| crystal | case | theory | minimum Sr–Se interatomic distance in charge state 0 [angstrom] | distance of the Sr atom from the lattice site, charge 0 [angstrom] | minimum Sr–Se interatomic distance in charge state -1 [angstrom] | distance of the Sr atom from the lattice site, charge -1 [angstrom] |
|---|---|---|---|---|---|---|
| 2H-WSe2 | Sr atom occupying a W lattice site (Sr_W) | DD-RSH-CAM | 2.78 | 0.04 | 2.77 | 0.02 |